First-principles data

HSE06 run on Ti2N2S (space group I4/mmm), using the Hf2N2S cell parameters finished: calculated bandgap energy = 1.0 eV
r2SCAN run on Li2BiSbTe4 (space group P2/m) (remark: without LO-TO splitting) finished: top zone-centre optical mode = 198 cm-1
PET-OMAD-S+D3(BJ) (machine-learned potential) run on Ca5Se4Te (space group I4/m) finished: bulk modulus = 52 GPa
HSEsol+SOC run on Y2IrRh (space group Fm-3m) finished: calculated bandgap energy = 0.0 eV